Crystal, Space group, System, Functional, Remark, Result
Ag2HgGeSeTe3, Aem2, Cm order with 42% unlike pairs, r²SCAN, -, relative energy taking the Cm atomic ordering with 50% unlike-species pairs as zero 1.491 meV per atom
Be8CoIrAl2, P-4m2, +1% uniaxial strain along [100], HSE, "doubtful: the k-points may have missed a band edge, or a crossing of bands", computed band gap Eg 0.67 eV
TiRh7, Fm-3m, "(110) biaxial strain, ε = +2%", MS-B86bl, "doubtful: the k-mesh, or the interpolation on it, may be too coarse", DOS within ~0.2 eV of EF 0.878 states/eV per atom
CdZrSi2O7, C2, -3% uniaxial strain parallel to [100], LDA, doubtful, harmonic average of the effective mass of holes over crystal directions 1.971 m_e
NbMoS4, P-3m1, -, GGA-PBEsol, -, DOS within ~0.4 eV of EF 0.369 states/eV per atom
GaAl4BP6, Cm, "+3% uniaxial deformation along [010], cell otherwise fixed", MS0, -, computed band gap Eg 1.67 eV
SbTeSe4, P2/m, -, HSE06+D3(BJ), -, computed band gap Eg 0.00 eV
Ce2AgAuSn2, P3m1, -, r²SCAN, -, formation energy -0.76 eV per atom
pyrite-type PdF2, -, -, vdW-DF-cx, -, computed band gap Eg 0.00 eV
Mn2Se3, P2_1/m, -, MACE-MPA-0 (machine-learned potential), -, formation energy -0.49 eV per atom
Fe4Pt3Ni, Pmmm, -, SCAN, -, DOS within ~0.2 eV of EF 0.577 states/eV per atom; spin polarization around the Fermi energy -48.99 %; largest on-site spin moment 3.180 Bohr magnetons
C52H32N6, P-1, -, r2SCAN+D3(BJ), doubtful: the cell isn't fully relaxed, computed band gap Eg 1.56 eV